Calculated properties

r2SCAN+rVV10 predicts that KGeAsSe3 in P21/m has an electron effective mass along b of 0.18 m_e, an effective mass mn* for electrons 5° away from [101] of 0.66 m_e and an effective mass mn* for electrons 19° away from [10−1] of 4.6 m_e.

r2SCAN+U predicts that Na3CoIn3O8 in R-3m has an ab-plane effective electron mass of 1.0 m_e and an electron m* (∥ c) of 1.7 m_e.

r2SCAN+rVV10 predicts that TlRbSiTe2S in C2/m has an a-axis electron effective mass of 0.36 m_e, an out-of-plane (⊥ ab) electron effective mass m* of 1.2 m_e and an electron effective mass along b of 3.6 m_e.

r2SCAN gives Ca2NaAsO in P4/mmm an ab-plane effective electron mass of 0.52 m_e and an electron m* (∥ c) of 0.15 m_e.

r2SCAN gives Cs2KMn(CN)6 in P21/c an electron effective mass along b of 34 m_e, an electron effective mass at 9° from the c axis of 36 m_e and an effective mass of electrons at an angle of 9° to the normal of the (100) plane of 44 m_e.

r2SCAN predicts that PdNa2O2 in Immm has an a-axis electron effective mass of 0.58 m_e, an electron m* (∥ c) of 1.3 m_e and an electron effective mass along b of 3.3 m_e.

r2SCAN+rVV10 gives CdCsBr3 in P63/mmc an ab-plane effective electron mass of 0.32 m_e and an electron m* (∥ c) of 0.43 m_e.

r2SCAN predicts that ThRb4O4 in C2/m has an electron effective mass along b of 0.66 m_e, an effective mass mn* for electrons 22° away from [101] of 0.74 m_e and a conduction-band effective mass along the [10−1] axis of 0.78 m_e.